DFT results

reaction ZnFI(g) + e⁻ → ZnI⁺(g) + F⁻(g) + e⁻ | B2GP-PLYP-D3(BJ)//ωB97X-D3(BJ) (remark: not checked against measurements) | thermochemical threshold energy at 0 K 9.97 eV
the gas-phase reaction Al(CH3CH(CH2)CH3)2(CH2CHCH2) → Al(CH3CH(CH2)CH3)2 + CH2CHCH2 | a collision-limit estimate on r2SCAN-D4//PBE0-D3(BJ) with Lindemann falloff (remark: not checked against measurements) | log10 of an upper bound on the rate constant in s⁻¹ (300 °C, in 100 Pa of N2) -4.7